DFT results

r2SCAN+U+rVV10 run on TiTl2RbBr6 in #2 finished: magnetisation = 0.034 T
r2SCAN run on RuNb2 in #164 finished: volume = 16.4 Å³ per atom
r2SCAN run on Al12Fe4Mg5Y5Si6 in #123 finished: nearest neighbours (Fe–Si) = 2.30 Å, nearest neighbours (Fe–Al) = 2.53 Å, nearest neighbours (Al–Al) = 2.64 Å, nearest neighbours (Mg–Fe) = 2.71 Å, nearest neighbours (Mg–Al) = 2.84 Å, nearest neighbours (Y–Al) = 2.98 Å
r2SCAN run on IrMn5Ti6 in #71 finished: states at Fermi level with spin-orbit coupling = 0.66 per eV per atom, cohesive energy with spin-orbit coupling = 4.52 eV/atom
r2SCAN run on ReRaO4 in #88 finished: electron effective mass = 5.10 electron masses
r2SCAN+rVV10 run on ordered RuI2.5Cl0.5 in #38 finished: colour CIELAB (L*) = 64, colour CIELAB (a*) = -5, colour CIELAB (b*) = 5, colour CIELAB (C*) = 7
r2SCAN run on CuIr3Ca2Ge4 in #115, Mössbauer signal from 193Ir nuclei finished: mean isomer shift against Ir metal = 0.69 mm/s
HSE06 run on NpBaCs2O5 in #71 finished: theoretical band gap = 3.95 eV
r2SCAN run on Au6Sr2Ge3 in #189 finished: colour CIELAB (L*) = 78, colour CIELAB (a*) = 0.00, colour CIELAB (b*) = 8, colour CIELAB (C*) = 8
r2SCAN+rVV10 run on CH8N3O3P in #4 finished: energy above hull = 74 meV/atom, cohesive energy = 4.13 eV/atom, density = 1.65 g/cm³
r2SCAN + SOC run on AsHSe2 in #2 finished: valence spin splitting = 0.00 meV, valence spin splitting coefficient α = 0.00 eV Å, conduction spin splitting = 0.00 meV, conduction spin splitting coefficient α = 0.00 eV Å
r2SCAN+rVV10 run on Y2BC in C2/m finished: nearest neighbours (B–C) = 1.50 Å, nearest neighbours (Y–C) = 2.35 Å